Within HSE06 on r2SCAN geometries, an O atom (bonded to 1 In and 2 Ga at 1.86 to 2.17 Å) in amorphous In-Ga-Zn-O (In:Ga:Zn = 1:4:1) (defect-free quenched configuration #3) (remark: such values missed their lab check; a learned potential made the glass; the sign means little, as η is near 1) is found to have a ¹⁷O quadrupole coupling constant (C_Q) of 2.62 MHz.
An O atom (of a hydroxyl; neighbours Ga at 1.88 Å (which has 4 O), Ga at 1.92 Å (4 O); H at 0.976 Å; 0.98 Å from the defect) at an O vacancy holding two H (charge +2; as one H on metal and a hydroxyl; the missing O was bonded to 3 Ga; nearest metals Ga at 1.8 Å, Ga at 1.9 Å, Ga at 2.3 Å, Ga at 3.0 Å and Ga at 3.7 Å) in amorphous-phase Ga2O3 was studied in HSE06 on r2SCAN geometries (remark: such values missed their lab check; a learned potential made the glass; the sign means little, as η is near 1), where its ¹⁷O quadrupole coupling constant (C_Q) equals 7.90 MHz and its η (EFG) equals 0.81.
An O atom (bonded to 1 In and 4 Zn; to 4 Zn without the defect; 3.46 Å from the defect) at interstitial H (charge +1; as a hydroxyl; nearest metals Zn at 2.3 Å, Zn at 2.3 Å, Zn at 2.6 Å, Zn at 2.6 Å and Zn at 2.7 Å) in amorphous In-Zn-O with In:Zn = 1:5 was studied in DFT-r2SCAN (remark: such values missed their lab check; a learned potential made the glass; the sign means little, as η is near 1), where its ¹⁷O quadrupole coupling constant (C_Q) equals 1.01 MHz and its η (EFG) equals 0.93.
An O atom (bonded to 3 In and 1 Zn; 3.24 Å from the defect) at interstitial H (charge +1; as a hydroxyl; nearest metals In at 2.6 Å, In at 2.6 Å, Zn at 2.7 Å, Zn at 2.7 Å and In at 3.0 Å) in amorphous In-Ga-Zn oxide (In:Ga:Zn = 5:1:6) was studied in HSE06 on r2SCAN geometries (remark: such values missed their lab check; a learned potential made the glass), where its ¹⁷O quadrupole coupling constant (C_Q) equals 3.04 MHz.
An O atom (bonded to 2 In, 1 Ga and 1 Zn at 1.85 to 2.43 Å) in amorphous In-Ga-Zn-O (In:Ga:Zn = 3:2:1) (defect-free quenched configuration #8) was studied in HSE06 on r2SCAN geometries (remark: such values missed their lab check; a learned potential made the glass), where its ¹⁷O quadrupole coupling constant (C_Q) equals -3.41 MHz.
An O atom (bonded to 2 In and 1 Ga at 1.81 to 2.22 Å) in amorphous In-Ga-O with In:Ga = 1:2 (defect-free quenched configuration #6) was studied in HSE06 on r2SCAN geometries (remark: such values missed their lab check; a learned potential made the glass), where its ¹⁷O quadrupole coupling constant (C_Q) equals 5.76 MHz.
Within LAK on r2SCAN geometries, an O atom (bonded to 2 Ga and 1 Zn; 3.77 Å from the defect) at interstitial H (charge -1; as a hydroxyl; nearest metals Zn at 2.3 Å, Ga at 2.4 Å, Ga at 2.5 Å, Zn at 2.6 Å and Ga at 3.3 Å) in amorphous Ga-Zn oxide (Ga:Zn = 2:1) (remark: such values missed their lab check; a learned potential made the glass; it may ionize in a larger cell; metals trap two of the electrons) is found to have a ¹⁷O quadrupole coupling constant (C_Q) of 4.75 MHz.
Within DFT-r2SCAN, an O atom (bonded to 1 In, 1 Ga and 1 Zn; 2.91 Å from the defect) at an O vacancy holding one H (charge +1; as H on metal; the missing O was bonded to 2 In and 1 Ga; nearest metals In at 2.1 Å, In at 2.3 Å, Ga at 2.7 Å, Zn at 3.0 Å and Ga at 3.2 Å) in amorphous In-Ga-Zn oxide (In:Ga:Zn = 2:1:3) (remark: such values missed their lab check; a learned potential made the glass; includes a lasting rearrangement of the glass) is found to have a ¹⁷O quadrupole coupling constant (C_Q) of 5.41 MHz and a η (EFG) of 0.25.
Within HSE06 on r2SCAN geometries, an O atom (bonded to 4 In; 3.58 Å from the defect) at an O vacancy (charge 0; the missing O was bonded to 2 In and 1 Ga; nearest metals In at 1.7 Å, Ga at 1.9 Å, In at 2.4 Å, In at 3.4 Å and In at 3.4 Å) in amorphous In-Ga-O with In:Ga = 2:1 (remark: such values missed their lab check; a learned potential made the glass; it may ionize in a larger cell) is found to have a ¹⁷O quadrupole coupling constant (C_Q) of 2.99 MHz.
Within LAK on r2SCAN geometries, an O atom (bonded to 3 In; 3.08 Å from the defect) at interstitial H (charge +1; as a hydroxyl; nearest metals In at 2.5 Å, In at 2.6 Å, In at 2.6 Å, In at 2.7 Å and In at 3.2 Å) in amorphous In-Ga-Zn-O (In:Ga:Zn = 10:1:1) (remark: such values missed their lab check; a learned potential made the glass) is found to have a ¹⁷O quadrupole coupling constant (C_Q) of 4.23 MHz.
An O atom (neighbours Ga at 1.84 Å (which has 4 O), Zn at 1.99 Å (3 O), Ga at 2.17 Å (5 O), Zn at 2.24 Å (3 O); 2.89 Å from the defect) at an O vacancy holding one H (charge -1; as H on metal; the missing O was bonded to 1 Ga and 2 Zn; nearest metals Ga at 1.7 Å, Zn at 2.0 Å, Zn at 2.3 Å, Zn at 2.8 Å and Ga at 3.6 Å) in amorphous Ga-Zn oxide (Ga:Zn = 1:1) was studied in HSE06 on r2SCAN geometries (remark: such values missed their lab check; a learned potential made the glass; it may ionize in a larger cell; metals trap two of the electrons; the sign means little, as η is near 1), where its ¹⁷O quadrupole coupling constant (C_Q) equals -2.12 MHz and its η (EFG) equals 0.90.
Within HSE06 on r2SCAN geometries, an O atom (bonded to 3 In and 1 Zn at 2.10 to 2.19 Å) in amorphous In-Zn-O with In:Zn = 2:1 (defect-free quenched configuration #3) (remark: such values missed their lab check; a learned potential made the glass) is found to have a ¹⁷O quadrupole coupling constant (C_Q) of 3.58 MHz.
An O atom (bonded to 2 Ga and 1 Zn; 3.05 Å from the defect) at an O vacancy holding one H (charge +1; as H on metal; the missing O was bonded to 1 Ga and 3 Zn; nearest metals Ga at 1.8 Å, Zn at 2.0 Å, Zn at 2.5 Å, Zn at 2.7 Å and Ga at 3.2 Å) in amorphous Ga-Zn-O with Ga:Zn = 1:5 was studied in LAK on r2SCAN geometries (remark: such values missed their lab check; a learned potential made the glass), where its ¹⁷O quadrupole coupling constant (C_Q) equals 4.38 MHz.
Within HSE06 on r2SCAN geometries, an O atom (bonded to 4 Zn; 2.52 Å from the defect) at an O vacancy (charge 0; the missing O was bonded to 3 Zn; nearest metals Zn at 1.6 Å, Zn at 1.7 Å, Zn at 2.1 Å, Zn at 3.0 Å and Zn at 3.0 Å) in amorphous In-Ga-Zn-O (In:Ga:Zn = 1:1:4) (remark: such values missed their lab check; a learned potential made the glass) is found to have a ¹⁷O quadrupole coupling constant (C_Q) of 1.77 MHz.
Within HSE06 on r2SCAN geometries, an O atom (of a hydroxyl; neighbours Ga at 1.94 Å (which has 3 O), Ga at 1.99 Å (5 O); H at 0.974 Å; 0.97 Å from the defect) at interstitial H (charge -1; as a hydroxyl; nearest metals Ga at 2.3 Å, Ga at 2.5 Å, Ga at 2.5 Å, Zn at 3.0 Å and Zn at 3.5 Å) in amorphous Ga-Zn-O with Ga:Zn = 1:2 (remark: such values missed their lab check; a learned potential made the glass; metals trap two of the electrons, and in HSE06 such forms are almost never as stable as charge +1) is found to have a ¹⁷O quadrupole coupling constant (C_Q) of 6.93 MHz and a η (EFG) of 0.75.
Within HSE06 on r2SCAN geometries, an O atom (bonded to 1 In and 2 Ga at 1.83 to 2.20 Å) in amorphous In-Ga oxide (In:Ga = 1:1) (defect-free, quenched sample 5) (remark: such values missed their lab check; a learned potential made the glass) is found to have a ¹⁷O quadrupole coupling constant (C_Q) of 5.11 MHz.